Simulation summary

Q: What does r2SCAN+D3(BJ)+SOC give for CuScCl4 (I-4, #82) (using the CuInCl4 cell parameters)?
A: The calculated band gap is 2.40 eV.

Q: What does PBEsol give for Ga2SSeTe (Cm)?
A: The calculated band gap is 0.50 eV.